Calculated properties

a (103)-oriented CaCo2Si2 surface (I4/mmm, #139) (top layer Co, then Si) was studied in r2SCAN, where its outward displacement of the outermost Co atoms relative to the slab centre equals -0.24 Å.
a (001)-oriented Y2PtS surface (Cmcm, #63) (top layer Y2PtS, then Y2PtS) was studied in r2SCAN, where its outward displacement of the outermost Pt atoms relative to the slab centre equals 0.01 Å and its outward displacement of the outermost S atoms relative to the slab centre equals -0.03 Å.
The (10-17) surface of SrCaSe2 (R-3m) (ending in half a plane of Sr over Se) was studied in r2SCAN+rVV10, where its outward displacement of the outermost Sr atoms relative to the slab centre equals -0.12 Å.
Within r2SCAN, the (110) surface of TaH2 (Fm-3m) (ending in TaH2 over TaH2) is found to have an outward displacement of the outermost Ta atoms relative to the slab centre of -0.28 Å and an outward displacement of the outermost H atoms relative to the slab centre of 0.15 Å.
a (010)-oriented cobalt arsenide sulfide surface (Pmn2_1, #31) (top layer S, then Co) was studied in r2SCAN, where its outward displacement of the outermost S atoms relative to the slab centre equals -0.14 Å.
Within r2SCAN, a (001)-oriented ScPtP surface (Pnma, #62) (top layer Pt, then P) is found to have an outward displacement of the outermost Pt atoms relative to the slab centre of -0.31 Å.
Within r2SCAN+rVV10, the (101) surface of ZnBeTe2 (I-42d) (ending in half a plane of Te over Zn) is found to have an outward displacement of the outermost Te atoms relative to the slab centre of 0.13 Å.
Within r2SCAN, a (110)-oriented NdRh3Si2 surface (Imma, #74) (top layer a half layer of Rh, then Si) is found to have an outward displacement of the outermost Rh atoms relative to the slab centre of -0.30 Å.
a (001)-oriented Nb2Cr2C3 surface (C2/m, #12) (top layer Cr, then C) was studied in r2SCAN, where its outward displacement of the outermost Cr atoms relative to the slab centre equals 0.01 Å.
a (010)-oriented Mn2FeGe3 surface (Cmmm, #65) (top layer a half layer of FeGe, then Ge) was studied in r2SCAN, where its outward displacement of the outermost Fe atoms relative to the slab centre equals -0.02 Å and its outward displacement of the outermost Ge atoms relative to the slab centre equals 0.08 Å.
Within r2SCAN, the (010) surface of Ca5Si2O8(CO3) (P21/c) (ending in half a plane of Ca4O2 over CaO2, CaO4, O2C, SiO, Ca2Si2O2, SiO, O2C, CaO4, CaO2, Ca4O2 and CaO2) is found to have an outward displacement of the outermost Ca atoms relative to the slab centre of -0.23 Å and an outward displacement of the outermost O atoms relative to the slab centre of 0.02 Å.
Within r2SCAN, a (111)-oriented In4GeS4 surface (Pa-3, #205) (top layer a half layer of S, then 3 S) is found to have an outward displacement of the outermost S atoms relative to the slab centre of 0.03 Å.
a (100)-oriented paramontroseite vanadium(IV) oxide surface (Pnma, #62) (top layer O, then V) was studied in r2SCAN, where its outward displacement of the outermost O atoms relative to the slab centre equals -0.04 Å.
a (112)-oriented YPt2Si2 surface (P4/nmm, #129) (top layer PtSi, then Y2Pt2Si2) was studied in r2SCAN, where its outward displacement of the outermost Si atoms relative to the slab centre equals -0.14 Å and its outward displacement of the outermost Pt atoms relative to the slab centre equals -0.29 Å.
Within r2SCAN, a (001)-oriented Pd2Sn surface (Pnma, #62) (top layer Pd, then Sn) is found to have an outward displacement of the outermost Pd atoms relative to the slab centre of -0.22 Å.
The (110) surface of TaRuSb (F-43m) (ending in TaRuSb over TaRuSb) was studied in r2SCAN, where its outward displacement of the outermost Ta atoms relative to the slab centre equals -0.17 Å, its outward displacement of the outermost Ru atoms relative to the slab centre equals -0.14 Å and its outward displacement of the outermost Sb atoms relative to the slab centre equals 0.23 Å.
The (110) surface of NaAlO2 (Pna21) (ending in NaO over Na) was studied in r2SCAN, where its outward displacement of the outermost Na atoms relative to the slab centre equals 0.29 Å and its outward displacement of the outermost O atoms relative to the slab centre equals 0.05 Å.
The (001) surface of PbVO3Cl (Pnma) (ending in O over PbO2) was studied in r2SCAN+rVV10, where its outward displacement of the outermost O atoms relative to the slab centre equals 0.04 Å.
The (001) surface of chalcostibite CuSbS2 (Pnma) (ending in Sb over S) was studied in r2SCAN+rVV10, where its outward displacement of the outermost Sb atoms relative to the slab centre equals -0.09 Å.
a (100)-oriented Heusler Ni2HfAl surface (Fm-3m, #225) (top layer a half layer of Ni, then HfAl) was studied in r2SCAN, where its outward displacement of the outermost Ni atoms relative to the slab centre equals -0.23 Å.
a (110)-oriented manganese metagermanate surface (C2/c, #15) (top layer O, then Mn) was studied in r2SCAN+U, where its outward displacement of the outermost O atoms relative to the slab centre equals -0.02 Å.
a (010)-oriented LaPtO3 surface (Pbcm, #57) (top layer LaO2, then Pt) was studied in r2SCAN, where its outward displacement of the outermost La atoms relative to the slab centre equals -0.33 Å and its outward displacement of the outermost O atoms relative to the slab centre equals 0.02 Å.
a (001)-oriented IrP3O9 surface (P-1, #2) (top layer a half layer of Ir, then O) was studied in r2SCAN, where its outward displacement of the outermost Ir atoms relative to the slab centre equals -0.47 Å.
a (102)-oriented moly disilicide surface (Pnma, #62) (top layer Si, then 2 Si) was studied in r2SCAN, where its outward displacement of the outermost Si atoms relative to the slab centre equals -0.42 Å.
Within r2SCAN+rVV10, a (011)-oriented CsTmZnTe3 surface (Cmcm, #63) (top layer Zn, then Te) is found to have an outward displacement of the outermost Zn atoms relative to the slab centre of -0.47 Å.
a (110)-oriented CuPdOSe surface (P4/nmm, #129) (top layer a half layer of Pd, then CuOSe) was studied in r2SCAN, where its outward displacement of the outermost Pd atoms relative to the slab centre equals -0.83 Å.
Within r2SCAN+U, a (001)-oriented Ca5FeSi6O18 surface (P-1, #2) (top layer Si, then 2 O) is found to have an outward displacement of the outermost Si atoms relative to the slab centre of -0.78 Å.
a (0001)-oriented Sc4SeS2 surface (R-3m, #166) (top layer a half layer of Se, then Sc) was studied in r2SCAN, where its outward displacement of the outermost Se atoms relative to the slab centre equals -0.03 Å.
The (102) surface of ZnBe3O4 (I-42m) (ending in O over ZnBe3O2) was studied in r2SCAN, where its outward displacement of the outermost O atoms relative to the slab centre equals -0.06 Å.
Within r2SCAN, a (100)-oriented La2Fe2Si2C surface (C2/m, #12) (top layer a half layer of C, then La) is found to have an outward displacement of the outermost C atoms relative to the slab centre of -0.78 Å.
Within r2SCAN+rVV10, a (10-12)-oriented CaAl2Si2-type BaCd2As2 surface (top layer As, then Cd) is found to have an outward displacement of the outermost As atoms relative to the slab centre of -0.01 Å.
Within r2SCAN, a (001)-oriented Dy2Al3Si2 surface (C2/m, #12) (top layer a half layer of Al, then Al and Dy) is found to have an outward displacement of the outermost Al atoms relative to the slab centre of -0.06 Å.